Calculated properties

[r²SCAN] RbK4CuSb2 (rubidium potassium copper antimonide) [R-3m, #166], (11-20) surface plane, t_film = 11.8 Å: calculated band-gap energy = 0.60 eV
[r²SCAN] In7P3As4 [Imm2], neutral In vacancy (site 4 of 4), 28-atom cell: average nearest-neighbor outward relaxation at the defect site = -0.248 angstrom, largest host-atom relaxation distance = 0.392 angstrom
[DD-PBE0] fergusonite NbO4Y, Ag dopant on a Nb site, substitution level 1/4 (remark: doubtful): calculated widest DOS gap near the Fermi level EF = 2.752 eV; vs observed: undoped NbO4Y (C2/c): band gap 4.1 eV
[vdW-DF-cx] In2Ga5As2Sb5 [Imm2], neutral Ga vacancy (site 2 of 3), 28-atom cell, from the pure elements (remark: doubtful: it includes the strain energy of another functional's geometry): formation energy = 2.27 eV
[SCAN] BaO6OsTe [P312, #149], neutral interstitial Ne, 27 atoms per supercell: cell spin magnetic moment = 6 Bohr magnetons, highest spin moment of any atom = 1.492 Bohr magnetons
[GGA-PBEsol] intermetallic La8PtAu2, (110) slab, slab thickness of about 10 Å, surface indexed in the ordered cell: WF = 2.83 eV
[r²SCAN] RbSmSe2 (rubidium samarium selenide) [R-3m, #166], (11-20) surface plane, t_film = 4.3 Å: highest spin moment of any atom = 5.050 Bohr magnetons
[HISS] ordered In0.6Ga0.4P0.8Sb0.2 [Cm, #8], (010) surface plane, t_film = 6.2 Å: calculated smallest valence-to-conduction band gap at the same k-point = 1.444 eV
[r²SCAN] intermetallic W3Mo4 [C2/m, #12], (110) surface plane, t_film = 8.6 Å: mean nearest-neighbor separation = 2.609 angstrom, geometric slab thickness excluding atomic radii = 7.684 angstrom, min. internuclear distance = 2.533 angstrom
[GGA-PBEsol] Ca3ZnMnO6 [R-3c], Ga substituting for Zn, 1 in 4 (remark: not the ground state): cell spin magnetic moment = 11 Bohr magnetons, highest spin moment of any atom = 2.353 Bohr magnetons
[r²SCAN] As5PY6 [C2/m, #12], Sr dopant on an Y site (site 1 of 2), substitution level 1/18: electronic DOS in a window of about ±0.4 eV centered on the Fermi energy = 0.141 states/eV per atom
[r²SCAN] Sr4Ni4Sn2Si3Ge3 [Cm]: atomic volume = 20.3 Å³/atom